Y2ScAlN4 [C2/m, #12], uniaxial [010] strain of -1% | DFT (PBEsol) | energy relative to the unstrained structure: 1.136 meV atom⁻¹ | tension-positive uniaxial stress: -3.003 GPa
Cu4Ge2TeSSe4 [Cm, #8], biaxially strained by -1% in the (010) plane | DFT (r2SCAN) | energy relative to the unstrained structure: 1.916 meV atom⁻¹ | mean in-plane stress σ∥ (positive = tensile): -1.312 GPa
CaIrO3-type Fe2O3, (001) in-plane biaxial strain of -2.4%, no out-of-plane cell relaxation | DFT (PBEsol) (remark: doubtful) | energy relative to the unstrained structure: 19.41 meV atom⁻¹ | mean in-plane stress σ∥ (positive = tensile): -15.64 GPa
D019 MoIr3, biaxially strained by -1.5% in the (0001) plane | DFT (r2SCAN) | energy relative to the unstrained structure: 15.75 meV atom⁻¹ | mean in-plane stress σ∥ (positive = tensile): -12.01 GPa
hexagonal Ti3Sn, biaxially strained by -2% in the (0001) plane | DFT (PBEsol) | energy relative to the unstrained structure: 12.00 meV atom⁻¹ | mean in-plane stress σ∥ (positive = tensile): -5.458 GPa
SbGa3Se4Te2 [Cm, #8], uniaxial [100] strain of +0.8% | PET-MAD-S 1.6 (machine-learned potential) | energy relative to the unstrained structure: 0.267 meV atom⁻¹ | tension-positive uniaxial stress: 0.355 GPa
In3Al2P3Sb2 [Imm2], -0.5% uniaxial strain along [100] | MACE-MPA-0 (machine-learned potential) | energy relative to the unstrained structure: 0.155 meV atom⁻¹ | tension-positive uniaxial stress: -0.362 GPa
Ir12Co2Ni [I4/m, #87], biaxially strained by +0.8% in the (001) plane | MACE-MPA-0 (machine-learned potential) | energy relative to the unstrained structure: 3.056 meV atom⁻¹ | mean in-plane stress σ∥ (positive = tensile): 4.370 GPa
TaIrCo4 [F-43m, #216], biaxially strained by -1.5% in the (001) plane | DFT (PBEsol) | energy relative to the unstrained structure: 7.735 meV atom⁻¹ | mean in-plane stress σ∥ (positive = tensile): -6.711 GPa
GeSb4Se7 [P-3m1, #164], uniaxially strained by +1.5% along [1-100], zero transverse strain | r2SCAN+rVV10 | energy relative to the unstrained structure: 1.693 meV atom⁻¹ | tension-positive uniaxial stress: 1.401 GPa
MoNiCuAl [P4mm, #99], biaxially strained by +2% in the (100) plane | PET-OMat-S (machine-learned potential) | energy relative to the unstrained structure: 6.486 meV atom⁻¹ | mean in-plane stress σ∥ (positive = tensile): 4.056 GPa
HfZrSe10 [Amm2], -2.4% biaxial strain in the (001) plane | rVV10 | energy relative to the unstrained structure: 11.68 meV atom⁻¹ | mean in-plane stress σ∥ (positive = tensile): -3.013 GPa
BiAlB2O6 [C2, #5], shear strain of +3.38% between the [100] and [010] directions | DFT (PBEsol) | energy relative to the unstrained structure: 1.582 meV atom⁻¹ | shearing stress: 1.057 GPa
BaMgCu [P4/nmm, #129], biaxially strained by +2% in the (001) plane | PET-OMAD-S (machine-learned potential) | energy relative to the unstrained structure: -10.43 meV atom⁻¹ | mean in-plane stress σ∥ (positive = tensile): -0.324 GPa
K2AgCl [Cmcm], +2.25% shear strain between [001] and [100] | GAM | energy relative to the unstrained structure: 0.536 meV atom⁻¹ | shearing stress: 0.204 GPa
SnSb2O6 [C2/c, #15], (001) in-plane biaxial strain of -2.4%, no out-of-plane cell relaxation | DFT (r2SCAN) | energy relative to the unstrained structure: 15.07 meV atom⁻¹ | mean in-plane stress σ∥ (positive = tensile): -7.851 GPa
Gd2CN2O2 [P-3m1, #164], biaxially strained by +1.6% in the (0001) plane | SevenNet-l3i5 (machine-learned potential) | energy relative to the unstrained structure: 4.081 meV atom⁻¹ | mean in-plane stress σ∥ (positive = tensile): 2.683 GPa
Nb3GaN [Cmcm, #63], biaxially strained by +1.6% in the (001) plane | MACE-MPA-0 (machine-learned potential) | energy relative to the unstrained structure: 6.637 meV atom⁻¹ | mean in-plane stress σ∥ (positive = tensile): 4.389 GPa
Na2O [Fd-3m], -2% biaxial strain in the (111) plane | DFT (r2SCAN) | energy relative to the unstrained structure: 1.951 meV atom⁻¹ | mean in-plane stress σ∥ (positive = tensile): -0.376 GPa
B2S2O9 [C2], +1.5% biaxial strain in the (001) plane, other dimensions held | rev-vdW-DF2 | energy relative to the unstrained structure: 1.951 meV atom⁻¹ | mean in-plane stress σ∥ (positive = tensile): 2.574 GPa
Zn8S5Se2Te [P3m1, #156], biaxially strained by -0.75% in the (0001) plane | Stillinger-Weber (force field) | energy relative to the unstrained structure: 1.319 meV atom⁻¹ | mean in-plane stress σ∥ (positive = tensile): -1.280 GPa
PdNiIn2Bi [P3m1], +1.5% biaxial strain in the (10-10) plane | DFT (r2SCAN) (remark: doubtful) | energy relative to the unstrained structure: 1.907 meV atom⁻¹
Pb5GeO8 [P-1], +2% biaxial strain in the (001) plane, other dimensions held | r2SCAN+rVV10 | energy relative to the unstrained structure: 5.869 meV atom⁻¹ | mean in-plane stress σ∥ (positive = tensile): 3.201 GPa
Sc2Bi2TeSe [P4mm, #99], biaxially strained by +2% in the (100) plane | PET-OMAD-S (machine-learned potential) | energy relative to the unstrained structure: 4.521 meV atom⁻¹ | mean in-plane stress σ∥ (positive = tensile): 1.232 GPa